First-principles data

Task: estimate the r²SCAN result for a near-interface hydrogen interstitial in SiO2/4H-SiC(1-100) (0.1 Å into the 4H-SiC from interface 1, bonded to 1 O at charge +1, bonded to 1 O at charge -1) (remark: one site in one model; shallow levels aren't counted; the H stays a proton, with its electrons on the stack's own atoms; its depth differs with its charge).
Answer: stable charge state at the VBM of 4H-SiC 1 e and defect charge state with the Fermi level at the conduction band edge of 4H-SiC -1 e